1. Cu(110) slab, initially bare, with H surface coverage of 8.4 atoms per square nanometre, reaction 1/2 H2(g) → H(surface), 0.72 nm^2 surface supercell: rev-vdW-DF2//r²SCAN+rVV10 (remark: r2SCAN+rVV10 missed its lab check) ΔE_r averaged over coverage from 0 to this value -0.16 eV, coverage-averaged reaction energy, 5.6 nm⁻² → this coverage -0.17 eV
2. an uncharged 180° domain wall in an NbOI2-type monolayer of NbOCl2, at +2% strain along the metal-oxygen chain axis with the other axis held, started within a pair of chains, two walls per 4 cells: r²SCAN+rVV10 (remark: not checked against measurements; the wall may be at a saddle, and functionals differ widely) DW energy E_DW (negative if the striped state is preferred) 1.65 meV/Å, wall width (from the steepest gradient between rows) 3.0 Å, maximum polar displacement between domain walls normalized to the single-domain value 1
3. rutile TiO2 with 4 Mg for Ti and 8 Ta for Ti in 12 formula units, lowest arrangement found, stress-free, space group P42/mnm, the ideal rutile cell's axes a ≤ b, single domain at 0 K and fixed strain: DFT (LDA) (remark: the same calculation in r2SCAN+rVV10 missed its lab check; undoped rutile TiO2 comes out much too soft) c-axis large-signal dielectric constant κ for a ±1 MV/cm field swing 30.2, induced polarization ΔP_c (E ∥ c, 1 MV/cm) 2.58 μC/cm², ESD at 1 MV/cm along c 1.29 J/cm³
4. formation of Cl⁻ and neutral AlCl2(py) by DEA to AlCl3(py) in the gas phase, py: pyridine: r²SCAN-D4//ωB97X-D3(BJ) (remark: not checked against measurements) thermochemical threshold at 0 K 1.65 eV